Within harmonic transition-state theory on RPBE//rev-vdW-DF2, the reaction HCOOH* + Cl* → HCOO* + HCl* on Rh(100) (remark: freeing the products takes more than this barrier; probably too high; no saddle, and the path may rise further; a reactant or product has no intact minimum) is found to have a log10 of the forward rate constant in s⁻¹ at 200 °C, per site at unit coverages of 4.2, a log10 of the forward rate constant in s⁻¹ at 300 °C, per site at unit coverages of 5.9 and a log10 of the forward rate constant in s⁻¹ at 400 °C, per site at unit coverages of 7.1.
Within harmonic transition-state theory on optB88-vdW//rev-vdW-DF2, Ir(CH2CHCH2)(CO)3* → Ir(CH2CCH2)(CO)3* + H* on Ir(211) precovered with 7.7 CO/nm² (1.82 nm² cell) (remark: the same calculation in rev-vdW-DF2 missed its lab check on clean surfaces' barriers; an adsorbed state may be short-lived; it may split as it lands; may be too fast, as any rise to the separated fragments isn't counted) is found to have a log10 k_fwd (s⁻¹) at 200 °C of 13.0, a log10 k_fwd (s⁻¹) at 300 °C of 13.1 and a log10 k_fwd (s⁻¹) at 400 °C of 13.1.